Simulation summary

SiMe2Cl2 adsorbed on Ir(111), with a quarter layer of O in fcc hollows (2×2), adsorbed as the whole molecule, 0.98 per square nanometre by r2SCAN+rVV10 (remark: at best metastable, as a reacted form is lower in r2SCAN+rVV10) => shortest adsorbate–surface Cl–Ir distance 2.55 Å, largest change in Si-Cl bond length on adsorption 0.077 Å
adsorbed Cl atom on the bare (110) surface of IrO<sub>2</sub>, surface coverage 0.83 /nm² by rev-vdW-DF2 (remark: the thin slab distorts) => shortest adsorbate–surface Cl–Ir distance 2.27 Å